DFT-r2SCAN predicts that HfZnZr [#194] (with the lattice vectors of HfZrAl) has a calculated E_gap of 0.0 eV. DFT (LDA) gives SSeSi [#10] a volume of 19 Å3/atom. SevenNet-0 (machine-learned potential) predicts that ilmenite-type ZnTiO3 [R-3] has a volume of 11 Å3/atom. HSE06+D3(BJ) predicts that Br6VZr [#162] has a heat of formation of -1.7 eV per atom. WC gives Ca3InO [#221] (at a pressure of 2 GPa) an electronic density of states near the Fermi level (within about 0.2 eV) of 0.731 states/eV per atom. DFT-r2SCAN gives Cu3S4Sb [#215] (+2.4% [111] uniaxial strain, lateral dimensions fixed) a softest optical mode frequency at q = 0 (negative if unstable) of 76.10 cm-1. MS1 predicts that AlAsGa2P4 [#38] has a volume of 21 Å3/atom. PBEsol+D3(BJ) predicts that NaAuF2 [P63/mmc] has a reflectivity R(λ = 589 nm) of 25.46 %, a 589 nm refractive index of 2.849, an extinction coefficient at 589 nm of 0.689, a 193 nm refractive index of 1.383 and an extinction coefficient at 193 nm of 0.797.